Computed values

compound; system; functional; remark; result
amorphous SiO2 with 4.1 OH per nm²; "reaction [C2H3O2]* + WCl5 → Cl* + [C2H3O2]WCl4 at a full inhibitor layer of acetic acid (bound by AcOH + OH* → C2H3O2* + H2O; 3.4 per nm²), 1.45 nm² cell, gas at 10 Pa"; transition-state theory on HSE06-D3(BJ)//r2SCAN+rVV10; "not checked against measurements; one patch of a glass that a learned potential made; the slab has a lower form; with estimated vibrations"; "activation energy from the local Arrhenius slope for gaseous product desorption at 400 °C 0.85 eV; 400 °C desorption rate constant of the gaseous product, as log10(k/s⁻¹) 11.7"
amorphous Al2O3 with 7.2 OH/nm²; reaction O-H* + WOCl4 → O-WOCl3* + HCl, 1.11 nm² cell, gas at 10 Pa; transition-state theory on optB88-vdW//r2SCAN+rVV10; "not checked against measurements; one patch of a glass that a learned potential made; other bonds change too; the slab has a lower form"; "activation energy from the local Arrhenius slope for gaseous product desorption at 250 °C 0.43 eV; 250 °C desorption rate constant of the gaseous product, as log10(k/s⁻¹) 10.1"
hydroxylated ZrO2(-111) in the monoclinic phase, with 4.5 bridging OH/nm²; reaction O-H* + MoOF4 → O-MoOF3* + HF, 1.33 nm² cell, gas at 10 Pa; transition-state theory on rev-vdW-DF2//r2SCAN+rVV10; "not checked against measurements; other bonds change too"; "activation energy from the local Arrhenius slope for gaseous product desorption at 250 °C 0.74 eV; 250 °C desorption rate constant of the gaseous product, as log10(k/s⁻¹) 8.7"
amorphous Si3N4 with 4.3×10¹⁴ cm⁻² NH2 and 4.3×10¹⁴ cm⁻² NH; "reaction [C2H3O2]* + Hf(MeCp)2Me2 → Me* + [C2H3O2]Hf(MeCp)2Me (Hf(MeCp)2Me2 = dimethylbis(methylcyclopentadienyl)hafnium) at a full inhibitor layer of acetic acid (bound by AcOH + NH2* → C2H3O2* + NH3; 4.3 per nm²), less one molecule per cell,, 1.16 nm² cell, gas at 10 Pa"; transition-state theory on r2SCAN+rVV10; "not checked against measurements; its edge-sharing tetrahedra may be unusually reactive; one patch of a glass that a learned potential made; the slab has a lower form; with estimated vibrations"; "activation energy from the local Arrhenius slope for gaseous product desorption at 250 °C 0.74 eV; log10 of the attempt frequency for desorption of the volatile product in s⁻¹ at 250 °C 19.3; 250 °C desorption rate constant of the gaseous product, as log10(k/s⁻¹) 12.2"
amorphous HfO2 with 6.7 OH/nm²; "reaction C6H6N* + H* → aniline at a full inhibitor layer of aniline (bound by aniline + OH* → C6H6N* + H2O; 4.2 per nm²), 1.19 nm² cell"; transition-state theory on HSE06-D3(BJ)//r2SCAN+rVV10; "r2SCAN+rVV10 missed its lab check on layers' densities and losses; one patch of a glass that a learned potential made; other bonds change too; with estimated vibrations"; "activation energy from the local Arrhenius slope for gaseous product desorption at 250 °C 1.49 eV; 250 °C desorption rate constant of the gaseous product, as log10(k/s⁻¹) 3.6"
amorphous TiO2 with 4.1 OH/nm²; "reaction C4H10O3P* + H2 → BuPO3H2 + H* at a full inhibitor layer of butylphosphonic acid (bound by BuPO3H2 + OH* → PC4H10O3* + H2O; 3.4 per nm²), 1.46 nm² cell, gas at 10 Pa"; transition-state theory on rev-vdW-DF2//r2SCAN+rVV10; "r2SCAN+rVV10 missed its lab check on layers' densities and losses; one patch of a glass that a learned potential made"; "activation energy from the local Arrhenius slope for gaseous product desorption at 250 °C 1.28 eV; 250 °C desorption rate constant of the gaseous product, as log10(k/s⁻¹) 8.4"
AlN(0001), with NH2 on three in four of the top Al atoms and NH3 on the rest; reaction N-H* + Ru(EtCp)(NC4H4) → N-Ru(EtCp)* + pyrrole (Ru(EtCp)(NC4H4) = (ethylcyclopentadienyl)(pyrrolyl)ruthenium), 1.00 nm² cell, gas at 10 Pa; transition-state theory on rev-vdW-DF2//r2SCAN+rVV10; "not checked against measurements; other bonds change too; the polar slab has an unscreened field"; "activation energy from the local Arrhenius slope for gaseous product desorption at 250 °C 0.41 eV; 250 °C desorption rate constant of the gaseous product, as log10(k/s⁻¹) 11.9"
amorphous Ta2O5 with 4.7 OH per nm²; "reaction [C2H3O2]* + Ru(tmm)(CO)3 → [C2H3O2]Ru(tmm)(CO)2* + CO (Ru(tmm)(CO)3 = tricarbonyl(trimethylenemethane)ruthenium) at a full inhibitor layer of acetic acid (bound by AcOH + OH* → C2H3O2* + H2O; 3.9 per nm²), less one molecule per cell,, 1.27 nm² cell, gas at 10 Pa"; transition-state theory on r2SCAN+rVV10; "not checked against measurements; one patch of a glass that a learned potential made; the slab has a lower form; with estimated vibrations"; "activation energy from the local Arrhenius slope for gaseous product desorption at 250 °C 0.16 eV; log10 of the attempt frequency for desorption of the volatile product in s⁻¹ at 250 °C 14.3; 250 °C desorption rate constant of the gaseous product, as log10(k/s⁻¹) 12.8"
OH-terminated a-MoO3 (4.1 OH/nm²) as a model for molybdenum native oxide; reaction O-H* + HfCl4 → O-HfCl3* + HCl, 1.46 nm² cell, gas at 10 Pa; transition-state theory on optB88-vdW//r2SCAN+rVV10; "not checked against measurements; one patch of a glass that a learned potential made"; "activation energy from the local Arrhenius slope for gaseous product desorption at 250 °C 0.51 eV; 250 °C desorption rate constant of the gaseous product, as log10(k/s⁻¹) 10.6"
OH-terminated wz-CoO(0001), 5.7 bridge-bonded OH per nm², a model for cobalt's native oxide; "reaction Ru(tmm)(CO)3 → C7H5O3Ru* + H* (by C-H scission, and then H2O leaves to the gas, taking the surface's OH with it; Ru(tmm)(CO)3 = tricarbonyl(trimethylenemethane)ruthenium), 1.40 nm² cell, gas at 10 Pa"; transition-state theory on rev-vdW-DF2//r2SCAN+rVV10; "not checked against measurements; this method nearly closes the oxide's gap; with estimated vibrations"; "activation energy from the local Arrhenius slope for gaseous product desorption at 250 °C 1.05 eV; 250 °C desorption rate constant of the gaseous product, as log10(k/s⁻¹) 6.6"
Mo(110) (clean surface); "reaction C5H7O2* + H2O → Hacac + OH* at a full inhibitor layer of acetylacetone (enol) (bound by Hacac → C5H7O2* + ½ H2; 3.3 per nm²), 1.54 nm² cell, gas at 10 Pa"; transition-state theory on r2SCAN+rVV10; "this method missed its lab check on layers' densities and losses; the reference surface relaxed to a lower form; with estimated vibrations"; "activation energy from the local Arrhenius slope for gaseous product desorption at 250 °C 1.72 eV; log10 of the attempt frequency for desorption of the volatile product in s⁻¹ at 250 °C 20.8; 250 °C desorption rate constant of the gaseous product, as log10(k/s⁻¹) 4.2"